r2SCAN gives Ba8Bi4O17 in I4mm (remark: has imaginary modes; without LO-TO splitting) a highest Γ-point phonon frequency of 676 cm⁻¹.
r2SCAN+rVV10 predicts that Al₂Ag₂Te₃S in C2, No. 5 (remark: without LO-TO splitting) has a highest Γ-point phonon frequency of 405 cm⁻¹.
r2SCAN+rVV10 gives IrGaS₃ in P2₁/m, No. 11 (remark: without LO-TO splitting) a highest Γ-point phonon frequency of 424 cm⁻¹.
r2SCAN+rVV10 gives HgSbP in P3m1, No. 156 (remark: without LO-TO splitting) a highest Γ-point phonon frequency of 268 cm⁻¹.